Computed values

| compound | system | method | remark | result |
|---|---|---|---|---|
| gaseous CH3C(CH2)NH2 | - | PBE0-D3(BJ) | - | shortest C-H distance 1.080 angstrom; upper end of the C-H bond length range 1.09 angstrom; smallest C-C internuclear separation 1.330 angstrom; longest bonded C-C distance 1.49 angstrom; r(C–N) 1.39 angstrom; r(N–H) 1.01 angstrom |
| complex of Hf_W and a nearby H adatom in unsupported monolayer 2H-WS$_{2}$ | - | rev-vdW-DF2 | the same atoms are lower as another defect; not checked against measurements | formation energy when neutral (from hcp Hf, H2 gas and bcc W) 0.04 eV |
| the reaction CHOH* → COH* + H* on Si-terminated CoSi2(111) | - | harmonic transition-state theory on r2SCAN+rVV10//rev-vdW-DF2 | the same calculation in rev-vdW-DF2 missed its lab check on barriers | log10 k$_{fwd}$ (s⁻¹) at 200 °C 1.6; log10 k$_{fwd}$ (s⁻¹) at 300 °C 3.6; log10 k$_{fwd}$ (s⁻¹) at 400 °C 4.9; log10 of the reverse reaction rate per site in s⁻¹ at unit coverages and 300 °C 4.9 |
| Al$_{2}$O$_{3}$(0001) (α phase, clean surface) | O atom (in C5HF6O2; bonded to C, and to Al of the surface; one of 2 alike) of reacted hexafluoroacetylacetone (enol) (split into C5HF6O2 (on Al) and H (on O)), adsorbate coverage of 0.73 per nm² | r2SCAN+rVV10 | other products may be lower | internuclear distance of the oxygen-carbon bond 1.27 angstrom; adsorbate–surface O–Al bond length 1.84 angstrom; height along the surface normal, measured from the adsorbate-free slab's topmost heavy atom 2.1 angstrom |
| gas-phase reaction SeH(OH) → Se + H2O | - | ωB97M-V//PBE0-D3(BJ) in PySCF | not checked against measurements | 298 K reaction enthalpy 80.8 kJ mol⁻¹ |
| Hf$_{0.5}$Zr$_{0.5}$O$_{2}$:Ga (Pca2₁, 6.25% cation-site substitution, 1.56% of O sites vacant for charge balance) | film orientation (001), biaxial strain -1%, alloy model: one Hf$_{15}$Zr$_{15}$Ga$_{2}$O$_{63}$ SQS, domain state: single, tensor axes: 1 = long axis, 3 = P direction from the fluorite reference | r2SCAN meta-GGA | not checked against measurements | second-order elastic constant C44 76 GPa; second-order elastic constant C55 71 GPa; second-order elastic constant C66 113 GPa |
| amorphous InGaZnO4 | O atom (bonded to 1 In, 1 Ga and 2 Zn at 1.85 to 2.22 Å), defect-free, quenched sample 6 | LAK on r2SCAN geometries | such values missed their lab check; a learned potential made the glass | ¹⁷O quadrupolar coupling constant C_Q 2.57 MHz |
| amorphous In-Ga-Zn oxide (In:Ga:Zn = 4:1:1) | O atom (bonded to 3 In and 1 Zn; 2.45 Å from the defect) at interstitial H (charge -1; as a hydroxyl; nearest metals Zn at 2.2 Å, In at 2.4 Å, In at 2.6 Å, Ga at 2.7 Å and Zn at 3.2 Å) | r2SCAN meta-GGA | not checked against measurements; a learned potential made the glass; the structure isn't a minimum in HSE06; metals trap two of the electrons, and in HSE06 such forms are almost never as stable as charge +1; includes a lasting rearrangement of the glass; without the cell's charged background, about 0.2 eV higher per unit of positive charge; with the core hole its sign may differ | initial-state O 1s binding energy relative to the average for oxygen in the defect-free film 0.30 eV; initial-state contribution to the O 1s binding energy shift, referenced to the same atom with no defect present 0.01 eV |
| amorphous In-Ga-Zn oxide (In:Ga:Zn = 1:3:2) | In atom (bonded to 4 O; to 5 O without the defect; 3.60 Å from the defect) at an O vacancy holding two H (charge +2; as one H on metal and a hydroxyl; the missing O was bonded to 2 Ga and 1 Zn; nearest metals Ga at 1.7 Å, Zn at 1.9 Å, Ga at 2.5 Å, Ga at 3.1 Å and In at 3.5 Å) | HSE06 on r2SCAN geometries | such values missed their lab check, which had only other elements; a learned potential made the glass | ¹¹⁵In C_Q 332 MHz |
| diamond cubic Si | $\mathrm{O_{i}}$–$\mathrm{Te_{Si}}$ pair, charge +1, Cs symmetry, local vibrational mode: the highest of 2, an asymmetric Si-O-Si stretch | PBEsol at r2SCAN's lattice | - | harmonic vibrational frequency (64-site supercell, single k-point) 1065 cm^-1 |
| dissociative attachment process e + RuF(CO)$_{2}$ → F⁻ + Ru(CO)$_{2}$ in the gas phase | - | PBE0-D3(BJ)//ωB97X-D3(BJ) | not checked against measurements | minimum energy thermochemically required for the reaction at 0 K 1.56 eV |
| gas-phase reaction GeF(OH)3 → GeF(OH)2 + OH | - | a collision-limit estimate on ωB97M-V//PBE0-D3(BJ) | not checked against measurements | log10(k∞,max/s⁻¹) at 200 °C -29.5; log10(k∞,max/s⁻¹) at 300 °C -21.3; log10(k∞,max/s⁻¹) at 400 °C -15.5 |
| pristine Mo(110) | F atom (bonded to C; one of 3 alike) of intact adsorbed hexafluorobutadiene, adsorbate coverage of 0.89 per nm² | r2SCAN+rVV10 | at best metastable, as a reacted form is lower | internuclear distance of the fluorine-carbon bond 1.36 angstrom; height along the surface normal, measured from the adsorbate-free slab's topmost heavy atom 2.9 angstrom |
| fluorinated β-Ga2O3(010), with 11.6 F per nm² | ligand transfer F* + SiCl4 → Cl* + SiFCl3, which hands Cl to a top Ga atom (originally bonded to 3 F and 2 O), 1.37 nm² cell | RPBE//r2SCAN+rVV10 | not checked against measurements; includes a rearrangement after desorption; the ligand ends on another atom; the surface is metastable, as it has a lower form | product desorption energy -1.18 eV |
| BHN(C(CH3)(NCH3))(CH3) adsorbed on Rh(111) | - | rev-vdW-DF2 | some starts fell apart, so it may be short-lived | minimum adsorbate–surface B–Rh distance 2.07 angstrom; minimum adsorbate–surface H–Rh distance 1.77 angstrom; minimum adsorbate–surface N–Rh distance 2.06 angstrom; minimum adsorbate–surface C–Rh distance 2.09 angstrom; boron–hydrogen bond length in the adsorbate 1.35 angstrom; boron–nitrogen bond length in the adsorbate 1.47 angstrom |
| SiF$_{4}$ on the fully Si–OH terminated 4H-SiC(0001) surface | molecular adsorbate, areal density 1.02 nm⁻² | r2SCAN+rVV10 | an idealized termination | surface distortion energy 0.02 eV; adsorbate preparation energy 0.01 eV; adsorbate-slab interaction energy, excluding deformation energies -0.36 eV; nonlocal correlation contribution to the adsorption energy (dispersion) -0.18 eV; change in zero-point vibrational energy on adsorption 0.02 eV; highest harmonic vibrational frequency of the adsorbate 1024 cm^-1 |
| amorphous oxide of In and Zn in the atomic ratio 5:1 | In atom (bonded to 6 O at 2.09 to 2.41 Å), defect-free quenched configuration #1 | HSE06 on r2SCAN geometries | such values missed their lab check, which had only other elements; a learned potential made the glass; the sign means little, as η is near 1 | ¹¹⁵In C_Q -195 MHz |
| polar orthorhombic (Pca21) Hf0.5Zr0.5O2 with C on 6.25% of the cation sites | stress-free, one quasi-random Hf15Zr15C2O64 cell, lowest unconstrained path found for polarization reversal in 32 formula units | HSE06 on r2SCAN+rVV10 geometries | not checked against measurements | ferroelectric switching barrier 37.5 meV per formula unit |
| aqueous half-reaction [MoCl3(OH)(H2O)2] + H⁺ + e⁻ ⇌ [MoCl3(H2O)3] | - | PBE0-D3(BJ)/SMD//B3LYP-D4 with 12 explicit outer waters | the method's mean absolute error on like measurements is 0.19 V | standard electrode potential vs SHE 0.38 V |
| zinc blende InAs | $\mathrm{Cu_{i}}$, net charge +1 per defect, number density 1 x 10^20/cm^3, scattering by free charge carriers excluded | HSE06 (partly with r2SCAN force constants) + T-matrix and Boltzmann transport | the same calculation in r2SCAN missed its lab check on dopants that give free carriers; the defect's scattering is probably a little low; rough, as an atom is too loosely held to be harmonic | mean inverse phonon lifetime at 0.5 THz from defect-induced force-constant changes alone 0.058 ns⁻¹; mean inverse phonon lifetime at 1 THz from defect-induced force-constant changes alone 27 ns⁻¹; mean inverse phonon lifetime at 1.5 THz from defect-induced force-constant changes alone 33 ns⁻¹; mean inverse phonon lifetime at 2 THz from defect-induced force-constant changes alone 39 ns⁻¹ |
| a-HfO$_{2}$ with a surface OH coverage of 6.7 per nm² | reaction [C4H9O3P]H* + HfCl4 → [C4H9O3P]HfCl3* + HCl at a full inhibitor layer of butylphosphonic acid (bound by BuPO3H2 + OH* → PC4H10O3* + H2O; 3.3 per nm²), less one molecule per cell,, surface cell area 1.19 nm², p = 10 Pa | transition-state theory on optB88-vdW//r2SCAN+rVV10 | not checked against measurements; one patch of a glass that a learned potential made; the reference layer relaxed to a lower form; with estimated vibrations | log10[k(250 °C)/s⁻¹] for the adsorbed precursor state reacting 4.2 |
| the gas-phase dissociation Rh(thd) → Rh + thd | thd: 2,2,6,6-tetramethyl-3,5-heptanedionato | r2SCAN-D4//ωB97X-D3(BJ) | not checked against measurements; a ground state's spin is unsure; an atom's spin-orbit lowering may be too small | D_0 3.47 eV |
| HfF4 adsorbed on Si0.5Ge0.5(100)-(2×1), with one H on each dimer atom | coverage 0.82 per nm², intact | RPBE-D3//r2SCAN+rVV10 | not checked against measurements; one random arrangement of the alloy | E$_{ads}$ (negative for stable adsorption) -0.41 eV |
| Si-Ge bond-breaking step in wet etching of SiGe (modeled by the SiH(GeH$_{3}$)F-GeH$_{3}$ cluster) by liquid water | associative route in pure H₂O, 3 explicit waters in addition to the reactants | PBE0-D3(BJ)/SMD//B3LYP-D4 | this method missed its lab check; the change with temperature is unreliable; ωB97M-V's barriers for Ge and SiGe are far above those from measured etch rates | lg(k/s⁻¹) per bond from Eyring theory in pure H2O at 80 °C 0.8; lg(k/s⁻¹) per bond from Eyring theory in pure H2O at 160 °C 1.6 |